Calculated properties

Calculations on the reaction Ga* + F* + HCl(g) → GaCl* + HF(g) at a top Ga atom (originally bonded to 5 F) on (01-12) GaF3 at the fivefold site (simulation cell with a 2.01 nm² cross-section parallel to the surface) with ωB97M-V//r2SCAN+rVV10 (remark: not checked against measurements; a state may be metastable) yield a ligand uptake energy (negative = exothermic) of -0.08 eV.

With RPBE//r2SCAN+rVV10, we obtain for the reaction O(surface) + 2 HF(g) → 2 F(surface) + H2O(g) on pre-fluorinated wurtzite ZnO(10-10) (rearranged, F-bearing) that has lost 4.5 O/nm² and gained 2 F in place of each lost atom (simulation cell with a 1.34 nm² cross-section parallel to the surface) (remark: not checked against measurements; a rebuilt layer, which a real surface needn't reach) a mean differential reaction energy over the range from zero to this coverage of -0.62 eV and a mean reaction energy between 3.0 nm⁻² and this coverage of -0.32 eV.

With B3LYP-D4/C-PCM, we obtain for the second transition state in the aqueous cleavage of the Si-O bond of SiF2-O in the ring SiF2O(SiH2O) (a cluster model of strained SiO2) by water (3 further explicit waters, in pure water, associative path; at this point: H transfer) a length of the Si–O bond to the leaving group of 1.806 Å and an imaginary frequency magnitude of 435 1/cm.

With transition-state theory on HSE06-D3(BJ)//r2SCAN+rVV10, we obtain for trimethylindium adsorbed on amorphous SiO2 with 4.1 OH/nm² (cell footprint 1.45 nm²) (remark: not checked against measurements; one patch of a glass that a learned potential made; the slab has a lower form) an Arrhenius E_des for intact molecular desorption at 250 °C of 0.68 eV, a log10 of the molecular desorption rate constant in s⁻¹ at 150 °C of 9.8, a log10 of the molecular desorption rate constant in s⁻¹ at 250 °C of 11.4, a log10 of the molecular desorption rate constant in s⁻¹ at 350 °C of 12.4 and a log10 of the molecular desorption rate constant in s⁻¹ at 450 °C of 13.2.

With vdW-DF2, we obtain for SiH2(NHtBu)2 adsorbed on Mo(110), with half a layer of O in threefold hollows (2×1) (coverage 0.55 per nm², reacted: split into SiC8H21N2 (on O) and H (on Mo), 1 Si-H bond opened) (remark: not checked against measurements; other products may be lower) a reactive adsorption energy from the gas (negative if exothermic) of -1.72 eV.

With rev-vdW-DF2, we obtain for solid Zr(C6H10NO2)2(OtBu)2 (C6H10NO2 has SMILES CC([O-])=CC(=O)N(C)C) (hypothetical molecular crystal built by substitution into the Ti analogue's structure, C2/c, 2 f.u. per primitive cell) (remark: this method missed its lab check on differences between like compounds) a ZPE correction to the sublimation energy of -6.1 kJ/mol.

Calculations on an O atom (bonded to 3 Al at 1.78 to 1.84 Å; 3.4 Å from the defect's centre; 4.6 Å into the amorphous Al2O3 from the interface) at an O vacancy (charge +2; 5.2 Å into the amorphous Al2O3 from the interface) in a stack of amorphous Al2O3 capped with amorphous ZrO2 with HSE06 ΔSCF (remark: atoms' shifts narrowly missed their lab check; one small model of the interface; includes a wider rearrangement of the stack; includes this model's interface dipole) yield an O 1s core-level shift with respect to the mean binding energy in the interior of a-ZrO2 without the defect of 2.07 eV.

With rev-vdW-DF2 on r2SCAN+rVV10 geometries, we obtain for one Ne atom in hydrogenated a-SiCN containing 39 atom % H (Si36N22C28H54 supercell) (single-cell bottleneck, center-to-nearest-atom distance 2 Å in the pristine glass, closest approach 2.13 Å between Ne and H) (remark: not checked against measurements; the glass is a bond-switching model) a permeation energy barrier ΔE_perm (top of the easiest pathway through the glass, with the free gas as zero) of 0.19 eV and an activation energy for diffusion, from the most stable site to the top of the easiest path through the glass of 0.27 eV.

Calculations on Ca_Al in corundum (aluminium oxide) (net charge -1 e) with GGA-PBEsol yield a smallest eigenvalue of the on-site force-constant matrix of Ca of 12.9 eV/Å², an intermediate principal value of the onsite force-constant tensor Φ_ii of the calcium atom of 23.6 eV/Å² and a Ca self-force constant along the stiffest principal axis of 23.6 eV/Å².

Calculations on an O atom (neighbours Zn at 1.98 Å (which has 5 O), Zn at 2.06 Å (4 O), In at 2.13 Å (5 O), In at 2.17 Å (6 O)) in amorphous 5:1:3 indium-gallium-zinc oxide (defect-free, melt-quenched sample 1) with r2SCAN ΔSCF (remark: not checked against measurements; a learned potential made the glass) yield an O 1s core-level binding energy shift relative to the O average in the defect-free film of 0.41 eV.

With rev-vdW-DF2, we obtain for solid Ti2(C4H10Se2)Cl8 (C4H10Se2 has SMILES CC[Se][Se]CC) (crystal type: molecular, space group: P3121, formula units per primitive cell: 3) (remark: this method missed its lab check on differences between like compounds; this functional's sublimation energies depend on the pseudopotentials) a static-lattice sublimation energy of 143.1 kJ/mol, a ΔH_sub(298 K) of 138.9 kJ/mol, an energy cost of breaking up the lattice into free molecules without geometry relaxation of 150.3 kJ/mol and an intramolecular energy change on going from the crystal conformation to the relaxed gas-phase conformation of -7.2 kJ/mol.

With B2GP-PLYP-D3(BJ)//ωB97X-D3(BJ), we obtain for gaseous Si(OH)(OtBu)3 (name: tris(tert-butoxy)(hydroxy)silane) (remark: not checked against measurements) a vertical ionisation energy (VIE) of 9.58 eV and an adiabatic ionization energy (AIE) of 9.01 eV.